## orthorhombic Pca2₁ Hf₀.₅Zr₀.₅O₂, (111) film, 0% biaxial strain, Hf₁₆Zr₁₆O₆₄ SQS cell, homogeneous polarization switching via Pbcm with O crossing the cation planes
r2SCAN+rVV10 results
mean anion shift relative to the cation sublattice: 0.691 Å
average dynamical charge per anion along the switching path: -2.03 e

## vacancy-compensated Gd-doped Pca2₁ Hf₀.₅Zr₀.₅O₂, Gd on 6.25% of cation sites and vacancies on 1.56% of O sites, (001) film, 0% biaxial strain, Hf₁₅Zr₁₅Gd₂O₆₃ SQS cell, homogeneous polarization switching via Pbcm with O crossing the cation planes
r2SCAN+rVV10 results
mean anion shift relative to the cation sublattice: 0.704 Å
average dynamical charge per anion along the switching path: -2.03 e

## lanthanum- and gallium-doped Pca2_1 Hf₀.₅Zr₀.₅O₂ with the two dopants on 6.25% and 6.25% of the cation sites respectively and 3.12% of the O sites vacant for charge compensation, all stresses relaxed to zero, one SQS model Hf₁₄Zr₁₄La₂Ga₂O₆₂, homogeneous (not domain-wall) switching with polar and spacer layers swapped
r2SCAN+rVV10 results
mean anion shift relative to the cation sublattice: 0.484 Å
average dynamical charge per anion along the switching path: -1.96 e

## polar orthorhombic HfO₂ (space group Pca2_1) with 3.12% of the cations replaced by Nb and 1.56% of the anions replaced by N, all stresses relaxed to zero, one SQS model Hf₃₁NbO₆₃N, homogeneous (not domain-wall) switching with polar and spacer layers swapped
r2SCAN+rVV10 results
mean anion shift relative to the cation sublattice: 0.573 Å
average dynamical charge per anion along the switching path: -1.96 e